Computed values

formula	symmetry	system	method	remark	result
C	#227	C interstitial (C_i), μ_tot(q = -1) = 1 μB, μ_tot(q = -2) = 0 μB, q = -2 in a metastable atomic configuration	DD-r²SCAN	one charge would lose its carrier to a band	ε(-1/-2) − Ev 5.62 eV; Ec − ε(-1/-2) -0.04 eV
baddeleyite-type HfO2	-	Si-Si pair (Si_Hf–Si_Hf), charge -1, spin 1/2, about C1 symmetry, nucleus: O with 1 Si at 1.67 Å and 2 Hf at 2.12 to 2.19 Å, 1.67 Å from the atom with the most spin	r²SCAN on HSE06 geometries	this charge is never the stable one	¹⁷O NQCC -3.34 MHz; net spin within the atom's Voronoi cell 0.044 electrons
β-Si3N4(10-10) with a mixed termination of 4.5 NH2 nm⁻² and 4.5 NH nm⁻²	-	etch step (*N)3Si(NH2) + HF(g) + H2O(g) → (*N)3SiF + H2O(g) + NH3(g) (HF replacing NH2, with H2O as the proton's relay), lateral cell size: 1.32 nm²	r²SCAN+rVV10	not checked against measurements	overall reaction energy (isolated reactants to isolated products) -0.97 eV; ΔE on going from isolated reactants to isolated products at the preferred site among those tested -1.13 eV; final-state energy relative to the separated reactants (products still adsorbed) -2.05 eV
gas-phase dissociative ionization e⁻ + BMe3(NHMe2) → BMe3 + HNMe2⁺ + 2 e⁻	-	-	r²SCAN-D4//ωB97X-D3(BJ)	not checked against measurements	thermochemical threshold at 0 K 8.65 eV
a bilayer of BiTeCl (Cl-Bi-Te from the bottom) on BiTeCl (Te-Bi-Cl from the bottom) in AbC AcB stacking	-	sites lettered from the bottom, anions in capitals	DFT-LDA	not checked against measurements	valence band edge Ev relative to the vacuum above the top surface -6.027 eV; conduction band edge Ec relative to the vacuum level on the upper side -4.349 eV
H–Ge(100)(2×1) with one Ge–H bond per dimer atom	-	band of the C-C stretch of CH3 bonded to C (mixed with the rock of CH3 bonded to C; N-C stretch of CH2 bonded to C and N; the lower in wavenumber of 2 such; 3 modes per cell) at the reacting site after the step Ge-H* + Hf(NEtMe)4 → Ge-Hf(NEtMe)3* + HNEtMe, slab model with a cell area of 1.3 nm²	rev-vdW-DF2	not checked against measurements; the product may have lower forms	out-of-plane IR intensity per cell 9.6 km/mol
amorphous indium gallium zinc oxide with an atomic ratio of In:Ga:Zn = 3:1:1	-	O atom (bonded to 3 In and 1 Ga; 3.10 Å from the defect) at an O vacancy (charge +2; the missing O was bonded to 2 In and 2 Zn; nearest metals Zn at 2.2 Å, In at 2.5 Å, Zn at 2.6 Å, In at 2.7 Å and Zn at 3.6 Å)	LAK on r²SCAN geometries	such values missed their lab check; a learned potential made the glass	NQCC C_Q for ¹⁷O 4.21 MHz
reaction Mo(C6H6)2* → Mo(cyclo[CCHCHCHCHCH])(C6H6)* + H* on Si-terminated Mo5Si3(110)	-	-	RPBE//rev-vdW-DF2	-	barrier height from the adsorbed reactant to the transition state 1.42 eV; transition-state energy relative to the gas-phase reactant 1.26 eV